Pb2Si4C3Ge3 [P3m1, trigonal], 1 GPa by optB88-vdW → D(E) averaged from about 0.4 eV below to about 0.4 eV above EF 0.194 states/eV per atom
NiAs-type MoN by LDA → D(E) averaged from about 0.2 eV below to about 0.2 eV above EF 0.459 states/eV per atom, average electron speed at the Fermi level 7.206 10⁵ m/s